Simulation summary

Ni5Ge3 in C2/c, monoclinic, O interstitial (O(i)) by r²SCAN -> interstitial oxygen binding energy 0.34 eV, volume occupied by a single inserted O atom 9.1 Å3, change in total magnetization of the cell upon insertion of one O atom 0.00 μ_B
Au3Pd4 in Immm, orthorhombic, O interstitial (O(i)) by r²SCAN -> interstitial oxygen binding energy -0.83 eV, volume occupied by a single inserted O atom 12.9 Å3, change in total magnetization of the cell upon insertion of one O atom 0.00 μ_B
Pt3Co13 in P-6m2, hexagonal, O interstitial (O(i)) by r²SCAN -> interstitial oxygen binding energy 0.95 eV, volume occupied by a single inserted O atom 8.6 Å3, change in total magnetization of the cell upon insertion of one O atom 0.67 μ_B
Ni3Si in Pm-3m, interstitial O by r²SCAN -> interstitial oxygen binding energy -0.98 eV, volume occupied by a single inserted O atom 12.4 Å3, change in total magnetization of the cell upon insertion of one O atom 3.52 μ_B
Ga2V3C in P4_132, cubic, O interstitial (O(i)) by r²SCAN -> interstitial oxygen binding energy 0.68 eV, volume occupied by a single inserted O atom 11.0 Å3, change in total magnetization of the cell upon insertion of one O atom 0.00 μ_B
wurtzite cobalt monoxide in P6_3mc, hexagonal, O self-interstitial (O(i)) by r2SCAN+U -> interstitial oxygen binding energy -0.96 eV, volume occupied by a single inserted O atom 0.9 Å3, change in total magnetization of the cell upon insertion of one O atom 2 μ_B, abs(ΔV) for one added O atom 0.95 Å3
AlZr4C2 in Cmcm, orthorhombic, O interstitial (O(i)) by r²SCAN -> interstitial oxygen binding energy 4.59 eV, volume occupied by a single inserted O atom 7.6 Å3, change in total magnetization of the cell upon insertion of one O atom 0.00 μ_B
orthorhombic LaInO3 in Pnma, interstitial O by r²SCAN -> interstitial oxygen binding energy -1.27 eV, volume occupied by a single inserted O atom 10.2 Å3, change in total magnetization of the cell upon insertion of one O atom 0.00 μ_B
NbTi5C4 in C2/m, monoclinic, O interstitial (O(i)) by r²SCAN -> interstitial oxygen binding energy 6.25 eV, volume occupied by a single inserted O atom -0.6 Å3, change in total magnetization of the cell upon insertion of one O atom -1.71 μ_B
dmitryivanovite (calcium monoaluminate), O self-interstitial (O(i)) by r²SCAN -> interstitial oxygen binding energy -1.39 eV, volume occupied by a single inserted O atom 7.2 Å3, change in total magnetization of the cell upon insertion of one O atom 0.00 μ_B
Y2Zr2N3 in C2/m, interstitial O by r²SCAN -> interstitial oxygen binding energy 5.44 eV, volume occupied by a single inserted O atom -4.7 Å3, change in total magnetization of the cell upon insertion of one O atom 0.00 μ_B
spinel zinc cobaltite, O self-interstitial (O(i)) by r²SCAN -> interstitial oxygen binding energy -2.13 eV, volume occupied by a single inserted O atom 8.3 Å3, change in total magnetization of the cell upon insertion of one O atom 0.00 μ_B, abs(ΔV) for one added O atom 8.29 Å3
perovskite FeMn2SbO6, O self-interstitial (O(i)) by r2SCAN+U -> interstitial oxygen binding energy -1.07 eV, volume occupied by a single inserted O atom 10.1 Å3, change in total magnetization of the cell upon insertion of one O atom 0.00 μ_B
Al6Pt4Sm in P-6m2, hexagonal, O interstitial (O(i)) by r²SCAN (remark: 4f moments left out) -> interstitial oxygen binding energy 2.37 eV, volume occupied by a single inserted O atom 8.2 Å3, change in total magnetization of the cell upon insertion of one O atom 0.00 μ_B
Ti2HfN2 in Immm, orthorhombic, O interstitial (O(i)) by r²SCAN -> interstitial oxygen binding energy 4.59 eV, volume occupied by a single inserted O atom -1.0 Å3, change in total magnetization of the cell upon insertion of one O atom 0.00 μ_B
Hg2MgSe2S in Cmc2_1, orthorhombic, O interstitial (O(i)) by r2SCAN+rVV10 -> interstitial oxygen binding energy 0.95 eV, volume occupied by a single inserted O atom 6.9 Å3, change in total magnetization of the cell upon insertion of one O atom 0.00 μ_B